Calculated properties

compound  space group  system  functional  remark  result
oxygen vacancy in amorphous In–Ga–Zn–O (In:Ga:Zn = 5:1:3)  -  168-atom cell, configuration 6  HSE06  a learned potential made the glass; not checked against measurements; the RPA puts such levels lower in energy  transition level below conduction band (+2/0, between each charge's most stable site) -0.62 eV
adsorbate-free monoclinic HfO2(001) surface  -  ordered monolayer of the sulfonic acid C8H18O3S (R-SO3H → RSO3* + H*, R = octyl, H* on a surface anion), Γ = 3.79 molecules nm⁻², 1/cell  optB88-vdW on rev-vdW-DF2 geometries  this kind of calculation missed its lab check; such changes were mostly too negative  change in work function on coating (the step in the vacuum level, with no band bending) -1.29 eV
low-density amorphous InGaZnO4 (4.75 g/cm³)  -  O atom (bonded to 1 In and 3 Zn; 3.56 Å from the defect) at an O vacancy (charge +2; the missing O was bonded to 1 In, 1 Ga and 1 Zn; nearest metals Zn at 2.3 Å, In at 3.3 Å, Ga at 3.3 Å and In at 3.6 Å)  r2SCAN  such values missed their lab check; a learned potential made the glass  quadrupole coupling C_Q of ¹⁷O -3.89 MHz; field-gradient asymmetry η 0.36
*CH2C(C)CHO + *O → *CH2C(C)CO + *OH on Ru(10-15)  -  -  rev-vdW-DF2  this method missed its lab check  activation barrier from the separately adsorbed reactants 1.75 eV
CuAu-I Ga0.5Al0.5As  -  Ru_Ga, ordered phase of the alloy  HSE06  a charge may not be stable  lowest stable charge -2 e
amorphous-phase SiO2  -  reaction Si-O + HBr → Si-Br + H-O of one molecule with one Si-O bond, at one 1.62 Å bond picked for a low product, with the attacked Si bonded to 4 O, and the leaving O to 2 Si at an angle of 143° to the bond, with the molecule beside it, before it reacts  r2SCAN+rVV10  a learned potential made the glass  Bader charge of the attacked Si 3.26 e; Bader charge of the leaving O -1.63 e; Bader charge of the molecule's Br -0.13 e; Bader charge of the transferred H 0.16 e
isolated Co⁰–Rh⁰ atom pair  -  lowest-lying state found, measured from the free-atom dissociation limit  scalar-relativistic CCSD(T)  not checked against measurements  interaction energy (0.7 Å apart) 548.0 eV; interaction energy (0.8 Å apart) 310.5 eV; interaction energy (0.9 Å apart) 182.9 eV; interaction energy (1 Å apart) 109.9 eV; interaction energy (1.1 Å apart) 66.35 eV; interaction energy (1.2 Å apart) 39.73 eV
a-Al2O3 with a surface OH coverage of 7.2 per nm²  -  reaction O-H* + MoOCl4 → O-MoOCl3* + HCl at a full inhibitor layer of acetylacetone (enol) (bound by Hacac + OH* → C5H7O2* + H2O; 3.6 per nm²), less one molecule per cell,, supercell area 1.11 nm², p_gas = 10 Pa  transition-state theory on rev-vdW-DF2//r2SCAN+rVV10  not checked against measurements; one patch of a glass that a learned potential made; the slab has a lower form; with estimated vibrations  Arrhenius activation energy of desorption of the gaseous product (400 °C) 0.15 eV; log10 of the rate constant of desorption of the gaseous product in s⁻¹ (400 °C) 13.1
Lu3Ir3Ga8  Immm  relaxed using the r2SCAN functional, a the shortest axis and c the longest  r2SCAN+SOC  -  mean Fermi velocity 4.01 ×10⁵ m/s
regular Al–O linkage near the interface of an amorphous Al2O3 film on a bixbyite In2O3(001) surface  -  0.4 Å into the amorphous Al2O3 from interface 1, total charge 0, reaction: Al-O + H2O → Al-OH + H-O  HSE06 + transition-state theory with a kT/h prefactor  one path at one site in one model; the bonds that change differ from those named; an end point may not be fully relaxed; not checked against measurements  log10 of the zero-point-corrected reverse rate per second (at 125 °C) 2.4; log10 of the zero-point-corrected reverse rate per second (at 400 °C) 6.9
protonolysis reaction TiBr4(g) + HCl(g) → TiBr3Cl(g) + HBr(g)  -  -  ωB97X-D3(BJ)  -  Ti-Br distance (reacting bond in the first reactant) 2.30 Å; Ti-Br Mayer bond order (reacting bond in the first reactant) 1.24; Hirshfeld charge on the Ti in the first reactant 0.30 e; H-Cl distance (reacting bond in the second reactant) 1.28 Å; H-Cl Mayer bond order (reacting bond in the second reactant) 0.99
stack of α-In2Se3-type Ga2Se3 (fourfold side up), α-In2Se3-type Ga2Se3 (fourfold side down) and α-In2Se3-type Ga2Se3 (fourfold side down) (bottom to top) in AcBbA BcCaB CaAbC stacking  -  stacking sequence read from the bottom up, capital letters denote anions  optB86b-vdW  not checked against measurements; rough, as the gap is nearly or fully closed  valence band maximum relative to the vacuum above -6.141 eV; conduction band minimum relative to the vacuum above -6.156 eV
AlCl⁻ + NH2 channel of dissociative attachment to AlCl(NH2) in the gas phase  -  -  r2SCAN-D4//ωB97X-D3(BJ)  not checked against measurements  thermochemical threshold energy at 0 K 2.33 eV
gaseous YI2(OH)  -  name: hydroxodiiodoyttrium  ωB97X-D3(BJ)  -  zero-point energy 0.376 eV; lowest harmonic wavenumber 42 cm-1; highest harmonic wavenumber 3990 cm-1
gaseous SnMeI3  -  name: triiodo(methyl)tin  binary-encounter-Bethe (BEB) theory on Hartree-Fock orbitals with an ωB97M-V threshold  not checked against measurements  electron-impact ionization rate coefficient (Maxwellian electrons, kT = 2 eV) 9.8e-16 m³/s; electron-impact ionization rate coefficient (Maxwellian electrons, kT = 3 eV) 7.4e-15 m³/s; electron-impact ionization rate coefficient (Maxwellian electrons, kT = 5 eV) 4.3e-14 m³/s; electron-impact ionization rate coefficient (Maxwellian electrons, kT = 10 eV) 1.9e-13 m³/s
hafnium(III) nitride  Fm-3m  solute Zn atoms, Δμi ≤ 0 and vacancy E_f ≥ 0 as the only bounds on the rich limits, no limits from other compounds  RPBE on r2SCAN geometries  not checked against measurements  equilibrium activation energy of diffusion as an interstitial, from its most stable site (Hf-rich) 7.93 eV; equilibrium activation energy of diffusion as an interstitial, from its most stable site (N-rich) 8.69 eV
bare TiN(100)  -  reaction [C4H9S]* + Mo(cht)(CO)3 → [C4H9S]Mo(cht)(CO)2* + CO (Mo(cht)(CO)3 = tricarbonyl(cycloheptatriene)molybdenum) at a full inhibitor layer of butanethiol (bound by BuSH → C4H9S* + ½ H2; 5.6 per nm²), less one molecule per cell,, 1.78 nm² cell, gas at 10 Pa  transition-state theory on rev-vdW-DF2//r2SCAN+rVV10  not checked against measurements; a higher saddle may lie on the way; from a constrained structure, not a true saddle; the reference layer relaxed to a lower form; the true top may be higher; with estimated vibrations  Arrhenius activation energy of the reaction from the adsorbed state (250 °C) 3.16 eV; log10 of the rate constant of the reaction from the adsorbed state in s⁻¹ (250 °C) -19.6; log10 of the reaction probability per collision (250 °C) -33.9
P21/c monoclinic phase of Hf0.5Zr0.5O2 with Sm dopants at 6.25% of cation sites and charge-neutralizing O vacancies at 1.56% of sites  -  relaxed lattice parameters and positions (zero stress), one Hf15Zr15Sm2O63 SQS, no configurational averaging  r2SCAN+rVV10  -  effective coordination number of O 3.4; mean bond length of O 2.139 Å
gas-phase dissociative ionization e⁻ + AlH3(NCMe) → AlH2(NCMe) + H⁺ + 2 e⁻  -  NCMe: acetonitrile  r2SCAN-D4//ωB97X-D3(BJ)  not checked against measurements  thermochemical threshold energy at 0 K 16.76 eV
reaction Co(iPr-dad)2(g) + SiCl4(g) → CoSi(s) + 4 CH3CHCH2(g) + 4 HCN(g) + 4 HCl(g)  -  iPr-dad: 1,4-diisopropyl-1,4-diazabutadiene  ωB97M-V with measured sublimation enthalpies and rev-vdW-DF2's formation energy of the solid  this method missed its lab check  reaction enthalpy at 298 K 8.39 eV
magnesium monoxide  -  Li_Mg, lowest-energy structure taken separately for each charge  DD-r2SCAN  not checked against measurements  relaxation volume (charge +1, Fermi level at the valence band top) 2.7 Å³; relaxation volume (charge +1, Fermi level at the conduction band bottom) 13.1 Å³
gaseous Sb(CF3)⁺  -  doublet, cation of: (trifluoromethyl)antimony  ωB97X-D3(BJ)  -  Hirshfeld charge on the Sb atom 0.87 e; Hirshfeld charge on the trifluoromethyl ligand 0.13 e; Hirshfeld spin population on the Sb atom 0.95; Hirshfeld spin population on the trifluoromethyl ligand 0.05
gallium monophosphide  -  Zn_i, [defect] = 1×10²⁰ cm⁻³, q = +2, ignoring scattering from mobile carriers  HSE06 (partly with r2SCAN force constants) + T-matrix and Boltzmann transport  the same calculation in r2SCAN missed its lab check on dopants that give free carriers; the defect's scattering is probably a little low  reduction of the lattice thermal conductivity at 300 K 63 %; added thermal resistivity at 300 K 15 m K/kW
amorphous InGaO_x (In/Ga = 1/1)  -  In atom (bonded to 5 O; 3.58 Å from the defect) at an O vacancy (charge 0; the missing O was bonded to 3 Ga; nearest metals Ga at 1.5 Å, Ga at 1.7 Å, Ga at 2.5 Å, In at 3.0 Å and Ga at 3.3 Å)  HSE06 on r2SCAN geometries  such values missed their lab check, which had only other elements; a learned potential made the glass  quadrupole coupling C_Q of ¹¹⁵In 73 MHz